Calculated properties

compound & system & method & result \\
\hline
polar Pca2₁ Hf0.5Zr0.5O2 containing Sr on 3.12% of cation sites together with compensating O-site vacancies on 1.56% of O sites & +2% biaxially strained (111) film, disorder represented by a single Zr16Hf15SrO63 SQS, concerted polarization flip via Pbcm as the oxygens pass between cations from one side of their plane to the other & r²SCAN+rVV10 & cell volume per cation at the saddle point 33.98 Å3; calculated band gap (at the transition state) 3.91 eV \\
polar o-HfO2 co-doped on the cation sublattice with Sc (3.12%) and V (3.12%) & no applied stress, one SQS realization with cell contents Hf30ScVO64 & r²SCAN+rVV10 & volume per cation 33.07 Å3; average polar distortion amplitude per anion, measured from the fluorite positions 0.270 Å \\